First-principles data

A C atom (in C5H8O2; bonded to O and 2 C, and to C of the surface) of reacted acetylacetone (enol) (turned into C6H11O2 (with CH3 from the slab, on Si)) on α-cristobalite SiO₂(101) with a surface Si–CH₃ density of 4.9 nm⁻² (surface coverage 0.61 nm⁻²) was studied in PBEsol ΔSCF on r²SCAN+rVV10 geometries (remark: its lab check passed, but had no case like this; other products may be lower), where its C 1s XPS binding energy referred to the vacuum level of the surface before adsorption and calibrated to a single measured peak equals 291.66 eV. A C atom (in C6H7; bonded to 3 C, and to Ru of the surface) of reacted Pt(MeCp)Me3 (split into C2H6Pt (on Ru), C6H7 (on Ru) and CH3 (on Ru)) on bare (0001)-oriented ruthenium surface (surface coverage 0.99 nm⁻²) was studied in RPBE ΔSCF on r²SCAN+rVV10 geometries (remark: its lab check passed, but had no case like this; other products may be lower), where its C 1s core-electron binding energy (CEBE) from E_F on a scale anchored to one measured line equals 284.20 eV.